Compound, Symmetry, System, Method, Result
Mg4ZnSe5, Cmc21, -, r2SCAN+rVV10, bulk modulus 54 GPa
ZnMnTi2O6, "R3, no. 146", "neutral O vacancy (V_O), O-rich conditions", r2SCAN+U, defect formation energy 5.59 eV
Ba8Sr7CaTi16O48, I4/mmm, -, r2SCANh, net moment 0.00 μB/atom
PrEu, "P-6m2, no. 187", -, r2SCAN meta-GGA, volume 38.2 Å³/atom